Computed values

formula, space group, case, functional, remark, result
InGa3Al3As7, R3m, -2.25% biaxial strain in the (0001) plane, r²SCAN, -, reciprocal of the direction-averaged inverse hole effective mass 0.262 mₑ; energy relative to the unstrained structure 12.56 meV per atom; average in-plane stress (tensile positive) -3.926 GPa
rhombohedral C6H12N3OP, R3m, at 2 gigapascals, HSE12s, -, me* 0.93 mₑ
tetragonal Fe9Co2Ni, P4/mmm, -, PBEsol+DMFT, -, highest long-lived on-site d-electron moment in the paramagnetic (PM) phase 2.038 μ_B; max. d-shell μ_inst 2.465 μ_B
CsNaBr2, P4/nmm, +1.5% biaxial strain in the (001) plane, HSE, -, "calculated direct gap Eg,dir 5.206 eV; energy relative to the unstrained structure 1.496 meV per atom; average in-plane stress (tensile positive) 0.441 GPa"
monoclinic Ta3MnO8, Cm, -, r²SCAN, not the ground state, electronic DOS in a window of about ±0.4 eV centered on the Fermi energy 0.210 states/eV per atom; near-EF spin polarization -3.13 %; maximum local spin moment 4.169 μ_B
rhombohedral Na4CdAs2, R-3m, +2.4% biaxial (0001) strain at constant perpendicular cell length, GGA-PBEsol, -, me* 0.14 mₑ
monoclinic K2Li2HfS4, C2/m, with the lattice vectors of K2Li2HfSe4, r²SCAN, doubtful, reciprocal of the direction-averaged inverse hole effective mass 0.829 mₑ
L12 Mn3Ge, Pm-3m, -, GGA-PBEsol, -, formation energy -0.07 eV atom⁻¹